{"compound": "CdZnSeTe", "space_group": "No. 160", "system": "fixed MgZnSeTe cell", "method": "GLLB-SC", "calculated minimum direct energy gap [eV]": 1.593}
{"compound": "Cu2BiSbS4", "space_group": "No. 11", "method": "r²SCAN+rVV10", "calculated minimum direct energy gap [eV]": 0.946}
{"compound": "beta-GaN", "observed": "band gap = 3.3 eV (zincblende, low temperature)", "method": "PBE+D3", "calculated minimum direct energy gap [eV]": 1.670}
{"compound": "ordered Mg0.5Cd0.5Se", "space_group": "No. 160", "system": "(10-10)-plane biaxial strain: +1%, cell clamped out of plane", "method": "PBE0@PBE", "calculated minimum direct energy gap [eV]": 2.650}